| compound | symmetry | case | functional | remark | result |
|---|---|---|---|---|---|
| Al3 Hf1 | No. 139 | self-supporting film (orientation (112), thickness 0.7 nm), D022 structure, 3 atomic layers | DFT (r2SCAN) | this method missed its lab check on elements' work functions | work function 4.07 eV |
| amorphous In-Zn oxide (In:Zn = 1:1) | - | Zn atom (neighbours O at 1.93, 1.97 and 2.00 Å; H at 1.68 Å; nearest metal Zn at 2.77 Å; 1.68 Å from the defect) at an O vacancy holding one H (charge +1; as H on metal; the missing O was bonded to 1 In and 2 Zn; nearest metals Zn at 1.7 Å, Zn at 1.9 Å, In at 2.2 Å, Zn at 3.3 Å and Zn at 3.5 Å) | LAK on r2SCAN geometries | such values missed their lab check; a learned potential made the glass | quadrupole coupling C_Q of ⁶⁷Zn 17.1 MHz; field-gradient asymmetry η 0.52 |
| amorphous indium gallium zinc oxide with an atomic ratio of In:Ga:Zn = 5:1:6 | - | Zn atom (bonded to 4 O; 2.57 Å from the defect) at interstitial H (charge -1; as a hydroxyl; nearest metals Zn at 2.5 Å, Zn at 2.6 Å, Ga at 2.7 Å, In at 2.7 Å and In at 2.8 Å) | HSE06 on r2SCAN geometries | such values missed their lab check; a learned potential made the glass; it may ionize in a larger cell; metals trap two of the electrons, and in HSE06 such forms are almost never as stable as charge +1; includes a lasting rearrangement of the glass | quadrupole coupling C_Q of ⁶⁷Zn -16.7 MHz |
| fluorinated w-ZnO(10-10), 11.9 F nm⁻² | - | N atom (bonded to 2 C and Si, and to Zn of the surface) of intact adsorbed SiMe2(NMe2)2, coverage 0.75 per nm² | r2SCAN+rVV10 | the surface is metastable, as it has a lower form; a bond of the surface opens | bond length N-C 1.48 Å; bond length N-Si 1.79 Å; bond length N-Zn (to the surface) 2.10 Å; height above the adsorbate-free surface's top heavy atom 1.7 Å |